Within LDA, Ta substituting for Sn in MoSnS4 in P-6m2 (1 in 4) is found to have a theoretical gap between filled and empty levels of 0.000 eV.
A 2D form of As2Sb2Se3Te3 in Cm, #8 (1-layer) was studied in PBE+D3(BJ), where its theoretical band gap equals 0.50 eV.
A 2D form of NbSnS4 in P2/m, #10 (1-layer) was studied in PBE+D3(BJ), where its energy of formation equals -0.67 eV/atom.
a (1 0 0)-oriented LiZrSiP surface in P4/nmm, #129 (film 7.1 angstroms in thickness) was studied in PET-OMat-S (machine-learned potential), where its surface energy equals 1.71 J/m2.
A neutral oxygen-site vacancy (next to 1 Al and 1 Sb) in Ba2AlSbO6 in P4/mmm, #123 (pure-element reservoirs, 30-atom supercell) was studied in PBE, where its defect formation energy equals 2.48 eV.
Within SCAN, ZnZr2PdIn in Cmmm is found to have a density of states within about 0.4 eV of the Fermi level of 0.566 states/eV per atom.
Within RPBE+D3, a (10-10)-oriented MgZnO2 surface in R-3m, #166 (film 5.3 angstroms in thickness) (remark: doubtful: it includes the strain energy of another functional's geometry) is found to have a surface energy of 1.73 J/m2.
Within PET-OMAD-S+D3(BJ) (machine-learned potential), the (11-20) surface of Ga2AsSb in P3m1 (4.2 Å film) is found to have a surface energy of 0.70 J/m2.